the gas-phase ligand exchange TaI5 + Al(C2H5)3 → Ta(C2H5)I4 + Al(C2H5)2I by ωB97M-V//ωB97X-D3(BJ) (remark: not checked against measurements) -> ΔH‡(298 K) relative to separated reactants on the singlet surface -36.5 kJ mol⁻¹
amorphous form of InGaZnO₄, O atom (bonded to 2 Ga and 2 Zn; 2.97 Å from the defect) at an O vacancy (charge +2; the missing O was bonded to 2 In and 2 Zn; nearest metals Zn at 2.1 Å, In at 2.3 Å, In at 2.4 Å, Zn at 2.6 Å and Ga at 3.2 Å) by HSE06 on r²SCAN geometries (remark: such values missed their lab check; a learned potential made the glass) -> ¹⁷O NMR quadrupolar coupling parameter C_Q 2.74 MHz
aqueous-phase ligand exchange [Co(H₂O)₆]²⁺ + C₂H₃N₄⁻ → [Co(C₂H₃N₄)(H₂O)₅]⁺ + H₂O, ligand, in any protonation state: 3-amino-1,2,4-triazole by ωB97M-V/SMD//B3LYP-D4 with no outer waters (remark: this method missed its lab check; the method's mean absolute error on like measurements is 8.1 log units) -> common logarithm of the equilibrium binding constant at 25 °C 9.7, standard Gibbs free energy of reaction at 25 °C -55.3 kJ mol⁻¹
gas-phase dissociative electron attachment e⁻ + SiCl3(StBu) → SiCl2(StBu)⁻ + Cl by ωB97M-V//ωB97X-D3(BJ) (remark: not checked against measurements) -> thermochemical reaction threshold ΔE(0 K) 2.02 eV